When an O atom (bonded to 1 In and 3 Zn; 2.83 Å from the defect) at an O vacancy holding two H (charge +2; as one H on metal and a hydroxyl; the missing O was bonded to 3 In; nearest metals In at 2.0 Å, In at 2.1 Å, In at 2.3 Å, Zn at 3.1 Å and In at 3.2 Å) in amorphous InGaZnO4 is calculated with DFT (r2SCAN) (remark: not checked against measurements; a learned potential made the glass; without the cell's charged background, about 0.2 eV higher per unit of positive charge; with the core hole its sign may differ), the initial-state O 1s binding-energy shift (relative to its element's mean in the defect-free film) is 0.13 eV and the initial-state O 1s binding-energy shift (relative to the same atom without the defect) is -0.07 eV.